{"formula": "Ag2AlMg2", "sg": "C2/c", "xc": "r2SCAN", "ΔE_f [eV atom⁻¹]": -0.1}
{"formula": "Cu4NiSc", "sg": "F-43m", "xc": "r2SCAN", "ΔE_f [eV atom⁻¹]": -0.1}
{"formula": "K2PuS6Y2", "sg": "C2/m", "xc": "r²SCAN+rVV10", "ΔE_f [eV atom⁻¹]": -2.1}
{"formula": "Na3Np2PuS6", "sg": "C2/m", "xc": "r2SCAN", "ΔE_f [eV atom⁻¹]": -1.9}
{"formula": "Y2Au5Ga3", "sg": "Cmc21", "xc": "r2SCAN", "ΔE_f [eV atom⁻¹]": -0.6}
{"formula": "Al2O12Se4Zn", "sg": "Pc", "xc": "r2SCAN", "ΔE_f [eV atom⁻¹]": -1.6}
{"formula": "O6PuRbU", "sg": "C2/m", "xc": "r²SCAN+U", "ΔE_f [eV atom⁻¹]": -2.9}
{"formula": "GeHfSe6", "sg": "C2/m", "xc": "r²SCAN+rVV10", "ΔE_f [eV atom⁻¹]": -0.6}